First-principles data

At the r2SCAN meta-GGA level, Fe5ZnGa2 (No. 139) shows an absorption of a small sphere in water (400 to 700 nm) of 19 μm²/μm³ and an absorption of a small sphere in water (700 to 1350 nm) of 4.9 μm²/μm³. According to r2SCAN meta-GGA, BaNi2In5 (Immm) has a mean Bader basin volume (Ba) of 28.0 Å³, a mean Bader basin volume (Ni) of 17.6 Å³ and a mean Bader basin volume (In) of 24.0 Å³. According to r2SCAN+rVV10, Ca2LaMgN (No. 123) (remark: metallic, and in good metals electrons carry most of the heat) has a bulk over shear modulus of 1.49, a longitudinal sound speed of 5.29 km/s, a transverse sound speed of 3.15 km/s, a mean sound speed of 3.49 km/s, a Debye temperature of 350 K and a minimum lattice thermal conductivity of 0.73 W/(m K). According to r2SCAN meta-GGA, Ca2RhIn3 (No. 194) has an absorption of a small sphere in water (400 to 700 nm) of 19 μm²/μm³ and an absorption of a small sphere in water (700 to 1350 nm) of 5.6 μm²/μm³. At the r2SCAN meta-GGA level, NiInTaSe3 (No. 11) shows a field gradient Vzz (Ni) of 2.41 ×10²¹ V/m², a field gradient's asymmetry (Ni) of 0.11, a quadrupole coupling size (Ni) of 9.46 MHz, a highest NQR line (Ni) of 4.74 MHz, a field gradient Vzz (In) of -3.94 ×10²¹ V/m² and a field gradient's asymmetry (In) of 0.87. According to r2SCAN meta-GGA, Ca2MgAg3 (P-3m1) has a unscreened plasma energy of free electrons of 4.83 eV, a lowest plasmon of 7.54 eV, a plasmonic quality −ε1/ε2 at 633 nm of 2.8, a sunlight absorbed by an opaque piece of 18 %, a daylight through a 10 nm film of 52 % and a width of hyperbolic range of 0.00 eV. At the r2SCAN meta-GGA level, Rb2LiRhF6 (No. 166) shows a volume of 14 Å³ per atom. At the r2SCAN meta-GGA level, Y4Mg3Rh (No. 123) shows a nearest neighbours (Y–Rh) of 3.01 Å and a nearest neighbours (Y–Mg) of 3.27 Å.